Calculated properties

Compound	Case	Theory	Remark	Result
bare (110) surface of rutile SnO2	F atom (bonded to Sn of the surface) of reacted MoF6 (split into F5Mo (on O and Sn) and F (on Sn)), coverage 0.78 × 10¹⁴ cm⁻²	r2SCAN+rVV10	other products may be lower	d(F–Sn_surf) 1.93 Å; height h above the top non-H atom of the adsorbate-free slab 0.5 Å
Si(100)-(2×1):H surface (one H per dimer atom) after substitution of Br for H at 5.1 sites/nm²	recoil ejection of SiBr from the surface, T = 0 K, supercell area 1.18 nm², outward normal recoil of the whole SiBr species, with its Si atom 2.08 Å deeper than the topmost atom and 3 Si–Si bonds to the surface	r2SCAN molecular dynamics	not checked against measurements	estimated residual outward kinetic energy of SiBr after escape, for a recoil energy of 17.54 eV 7.60 eV; estimated residual outward kinetic energy of SiBr after escape, for a recoil energy of 21.84 eV 13.34 eV